Mg/La co-doped BaTiO₃ perovskite (1 Mg replacing Ti and 2 La replacing Ba per 8 f.u.), lowest in energy of the arrangements tried, relaxed to σij = 0, Cm space group
functional: r²SCAN+rVV10
remark: not checked against measurements
mean bond length of Mg: 2.082 Å
shortest bond of Mg: 2.070 Å
effective coordination number of Mg: 6
largest displacement of Mg from its ideal site: 0.06 Å
largest displacement of O from its ideal site: 0.15 Å